{"compound": "amorphous oxide of Ga and Zn in the atomic ratio 2:1", "system": "O atom (bonded to 3 Ga and 1 Zn; to 2 Ga and 1 Zn without the defect; 3.07 Å from the defect) at an O vacancy holding one H (charge +1; as H on metal; the missing O was bonded to 2 Ga and 1 Zn; nearest metals Ga at 1.7 Å, Zn at 1.8 Å, Ga at 3.0 Å, Zn at 3.3 Å and Ga at 3.5 Å)", "method": "DFT (r2SCAN)", "remark": "not checked against measurements; a learned potential made the glass; without the cell's charged background, about 0.2 eV higher per unit of positive charge; with the core hole its sign may differ", "initial-state O 1s binding-energy shift (relative to its element's mean in the defect-free film) [eV]": -0.19, "initial-state O 1s binding-energy shift (relative to the same atom without the defect) [eV]": -0.05}
{"compound": "Σ43 (335)[1-10] symmetric tilt grain boundary in fcc Cu", "system": "mode I loading normal to the GB, 0 K, lateral lattice clamped, bicrystal with 44 sites, narrowest span 2.5 Å, interboundary distance 12 Å, 450 eV cutoff", "method": "DFT (r2SCAN)", "remark": "the cell's two boundaries interact", "mean lateral stress (at the highest normal stress, tension positive) [GPa]": 10.1, "shear stress on the boundary plane (at the highest normal stress) [GPa]": 0.0}
{"compound": "N dangling bond back-bonded to two Si with H added, near the interface of Si₃N₄ with the polar faces of GaN", "system": "Ga-face (0001) GaN/a-Si₃N₄ interface 1, 3.3 Å into the Si₃N₄", "method": "hybrid DFT (HSE06)", "remark": "one site in one model; a lower structure may be missing; a form with H as a separate proton is probably lower; not checked against measurements", "binding energy (positive if bound) relative to interstitial H 1.8 Å into the amorphous Si3N4 (Fermi level at the VBM of GaN) [eV]": -1.09}
{"compound": "F at the coincidence interface of Al(111) with Ti-terminated TiN(111)", "system": "one solute atom per 0.90 nm², matched at 13:12 surface cells, rotated by 16.1°, TiN strained by -1.7% and -1.7%", "method": "DFT (r2SCAN)", "remark": "not checked against measurements; an idealized interface, with no sites tried inside the TiN; the conductor would break within itself first; the fracture surfaces are metastable", "free-surface segregation energy from its most stable form, off the lattice sites beside an empty Al site, in bulk Al (negative if bound) (solute on the Al fracture surface) [eV]": -1.97}
{"compound": "monoclinic Ga₂O₃", "system": "substitutional Na impurity at the Ga site (Na_Ga), Ga site with 6 O ligands, mean bond length 2.00 Å, net spin moment 1 μB when the charge is -1 and 0 μB when it is -2", "method": "DD-r2SCAN", "remark": "the host also self-traps holes; from an extrapolated curve; such barriers missed their lab check, and real ones can be far lower", "classical capture barrier from the configuration-coordinate curves (hole capture at charge -2) [eV]": 0.25}
{"compound": "capacitor at V = 0 (film: wurtzite Al₀.₆₇Sc₀.₃₃N (0001), both electrodes: TiN (111) with Ti termination)", "system": "8 cation planes thick, ordered alloy with zigzag chains of the rarer cation, rock-salt TiN strained to fit the film, abrupt single-domain model, polarized from bottom to top, with one N moved from the film's outermost layer into the electrode at the top interface, one per 55 Å², neutral cell, planes counted from the interface that the polarization points away from", "method": "r2SCAN+rVV10", "remark": "not checked against measurements; the electrode is strained by up to 5.6%", "out-of-plane polar cation-anion offset in cation plane 1 [Å]": 0.62, "out-of-plane polar cation-anion offset in cation plane 2 [Å]": 0.51, "out-of-plane polar cation-anion offset in cation plane 3 [Å]": 0.52, "out-of-plane polar cation-anion offset in cation plane 4 [Å]": 0.52, "out-of-plane polar cation-anion offset in cation plane 5 [Å]": 0.53, "out-of-plane polar cation-anion offset in cation plane 6 [Å]": 0.52}
{"compound": "low-cristobalite SiO₂(101) (single-silanol coverage: 4.9 nm⁻²)", "system": "band of the rock of CH3 bonded to Si (the lower in wavenumber of 2 such; 3 modes per cell) at the reacting site after the step O-H* + SiMe3(NC4H8) → O-SiMe2(NC4H8)* + CH4, cell area 1.6 nm²", "method": "r2SCAN+rVV10", "remark": "the product may have lower forms; less sure, as it couples to atoms that were held", "share of the named motion in the band [%]": 45}
{"compound": "SiO₂/4H-SiC(1-100) interface", "system": "C atom (bonded to 1 H at 1.10 Å and 3 Si at 1.81 to 1.84 Å; bonded to the added H; 0.7 Å into the 4H-SiC from the interface) at interstitial H (charge -1; 1.7 Å into the 4H-SiC from the interface) in a stack", "method": "PBEsol ΔSCF on HSE06 geometries", "remark": "atoms' shifts narrowly missed their lab check; one small model of the interface", "core-level C 1s binding-energy shift (relative to the same atom without the defect) [eV]": -2.31, "initial-state part of the C 1s shift (relative to the same atom without the defect) [eV]": -2.29, "final-state (screening) part of the C 1s shift (relative to the same atom without the defect) [eV]": -0.02}
{"compound": "MoOCl₄(a) → MoOCl₃(a) + Cl(a) on the Mo(321) surface with a preadsorbed silicon density of 5.4 atoms/nm²", "system": "surface cell area 1.11 nm²", "method": "rev-vdW-DF2", "remark": "this method missed its lab check on clean surfaces' barriers; it may split as it lands; further bonds break past the saddle", "activation barrier from the adsorbed reactant [eV]": 0.17}
{"compound": "amorphous In-Ga-Zn oxide (In:Ga:Zn = 1:3:2)", "system": "O atom (bonded to 3 Ga; 2.81 Å from the defect) at an O vacancy holding two H (charge 0; as two H on metals; the missing O was bonded to 1 Ga and 3 Zn; nearest metals Zn at 1.7 Å, Zn at 2.0 Å, Ga at 2.3 Å, Zn at 2.9 Å and Ga at 3.2 Å)", "method": "DFT (r2SCAN)", "remark": "not checked against measurements; a learned potential made the glass; with the core hole its sign may differ", "initial-state O 1s binding-energy shift (relative to its element's mean in the defect-free film) [eV]": -0.08, "initial-state O 1s binding-energy shift (relative to the same atom without the defect) [eV]": 0.28}
{"compound": "ZrO₂", "space_group": "P2₁/c, #14", "system": "monoclinic baddeleyite phase, a < b < c, β = 99°, sheared on the (110) plane in the [00-1] direction, other stresses relaxed to zero", "method": "DFT (r2SCAN)", "true shear stress (at 11.4% shear strain) [GPa]": 7.17, "true shear stress (at 11.8% shear strain) [GPa]": 7.00, "true shear stress (at 12.2% shear strain) [GPa]": 6.26}
{"compound": "monoclinic HfO2(001) on amorphous SiO2", "system": "Si atom (bonded to 1 H at 1.46 Å and 3 O at 1.60 to 1.64 Å; bonded to the added H; 1.8 Å into the amorphous SiO2 from the interface) at interstitial H (charge -1; 3.1 Å into the amorphous SiO2 from the interface) in a stack", "method": "PBEsol ΔSCF on HSE06 geometries", "remark": "atoms' shifts narrowly missed their lab check; one small model of the interface; the frozen core made Si's shifts 12% too large in test molecules", "core-level Si 2p binding-energy shift (relative to the same atom without the defect) [eV]": -0.38, "initial-state part of the Si 2p shift (relative to the same atom without the defect) [eV]": -0.44, "final-state (screening) part of the Si 2p shift (relative to the same atom without the defect) [eV]": 0.06}
{"compound": "amorphous multicomponent oxide with In, Ga and Zn cations in a mole ratio of 2:3:1", "system": "Ga atom (bonded to 4 O at 1.83 to 1.95 Å), no defects, quench #6", "method": "DFT (r2SCAN)", "remark": "such values missed their lab check; a learned potential made the glass", "quadrupole coupling C_Q of ⁷¹Ga [MHz]": 20.6, "field-gradient asymmetry η": 0.53}
{"compound": "otherwise bare GaSb(110)", "system": "reaction In(CH3)2* → InCH3* + CH3* (decomposition of an adsorbed fragment; the group's CH3 moves to a surface Ga atom that is three or more bonds from its site, and its In atom bonds to a surface Ga atom that is bonded to its site) at two bonded surface atoms (Ga-CH3 and Sb-In(CH3)2), 1.58 nm² surface cell", "method": "r2SCAN+rVV10", "remark": "the surface rearranged as it relaxed", "length of the new C-Ga bond in the product [Å]": 1.98, "length of the new In-Ga bond in the product [Å]": 2.67}
{"compound": "reaction TiCp2* → Ti(Cp)* + (Cp)* on Si/Ti-terminated C54-TiSi2(131) (axes a < b < c)", "method": "optB88-vdW//rev-vdW-DF2", "remark": "the same calculation in rev-vdW-DF2 missed its lab check; an adsorbate's ring lies on the surface, and has nearly left its metal", "activation barrier from the adsorbed reactant [eV]": 0.69}
{"compound": "polar orthorhombic (Pca21) HfO2 with Be on 3.12% of the cation sites and compensating vacancies on 1.56% of the O sites", "system": "(111) film at 0% biaxial strain, one quasi-random Hf31BeO63 cell, uniform polarization reversal with oxygen crossing the cation planes, through Pbcm", "method": "DFT (r2SCAN)", "remark": "the same calculation in r2SCAN+rVV10 missed its lab check; real films switch at far lower fields", "intrinsic coercive field from the path's steepest slope (forward) [MV/cm]": 26.3, "intrinsic coercive field from the path's steepest slope (backward) [MV/cm]": 19.0}